| compound | space group | theory | interband ε2 (3 eV) | interband ε2 (5 eV) |
|---|---|---|---|---|
| La6CSe3S2 | C2/m, monoclinic | r2SCAN+rVV10 | 2.8 | 7.0 |